Calculations on the MoCl₃I + HI → MoCl₂I₂ + HCl TS (protolysis, gas phase) (triplet path) with ωB97X-D3(BJ) yield a Mo-Cl distance (breaking bond) of 2.44 Å, a Mo-Cl Mayer bond order (breaking bond) of 0.63, a H-I distance (breaking bond) of 2.19 Å, a H-I Mayer bond order (breaking bond) of 0.25, a Mo-I distance (forming bond) of 2.74 Å and a Mo-I Mayer bond order (forming bond) of 0.83.